Calculations on an Zr atom dissolved interstitially in amorphous Ru50Zr50 (largest-void insertion with ionic relaxation, mean of the per-site values) with DFT (r2SCAN) (remark: this method missed its lab check; a learned potential made the glass; other atoms move most in some hops; single hops understate the barrier to diffusion) yield a single-hop diffusion barrier, easiest hop of 1.15 eV.
With harmonic transition-state theory on RPBE//rev-vdW-DF2, we obtain for the reaction NH2N* → NH2* + N* on Rh(100) a log₁₀ of the forward rate constant k_f (s⁻¹) at 200 °C of 5.5, a log₁₀ of the forward rate constant k_f (s⁻¹) at 300 °C of 6.7, a log₁₀ of the forward rate constant k_f (s⁻¹) at 400 °C of 7.5 and a base-10 logarithm of the per-site reverse rate constant in s⁻¹ at 300 °C and unit coverages of -4.3.